| crystal | symmetry | method | mean electron effective mass [m_e] |
|---|---|---|---|
| Li7H5O | Cmcm, No. 63 | DFT-r2SCAN | 0.73 |
| ordered Sr0.5Ca0.5At2 | P2/m, No. 10 | r2SCAN+rVV10 | 0.32 |
| O3-CoNaO2 | R-3m, No. 166 | r2SCAN+U | 1.30 |
| InO2H | Pnnm, No. 58 | DFT-r2SCAN | 0.27 |
| LaPtSb | F-43m | r2SCAN+rVV10 | 0.05 |
| C15H10O2 | P-1, No. 2 | r2SCAN+rVV10 | 7.50 |
| Na2PbCl6 | R-3 | r2SCAN+rVV10 | 2.00 |
| FeSrO3 | C2/m, No. 12 | r2SCAN+U | 20.00 |
| LaP5 | P2_1/m, No. 11 | DFT-r2SCAN | 0.76 |
| TbZn3As3 | P63/mmc | DFT-r2SCAN | 0.48 |
| TmDyLi2Se4 | P2/m, No. 10 | DFT-r2SCAN | 0.47 |
| U3CrRb2O12 | R-3m, No. 166 | r2SCAN+U | 7.00 |
| C12H18Cu4I4N4 | P-1 | r2SCAN+rVV10 | 0.98 |
| InTl2At3 | Immm, No. 71 | r2SCAN+rVV10 | 0.25 |
| ZnScGaO4 | R3m | DFT-r2SCAN | 0.37 |
| Na2Mg(SO4)2·16H2O | P-1, No. 2 | r2SCAN+rVV10 | 0.55 |